formula & space group & case & theory & IP [eV] & measured \\
\hline
beta-GaS & P6₃/mmc & ultrathin sheet, 3-layer slab & optB86b-vdW & 5.98 & GaS (P63/mmc): ionisation energy 6.5 eV \\
Sn2SSe & R-3m & (11-20) surface, 8.3 Å film & LAK & 4.61 & - \\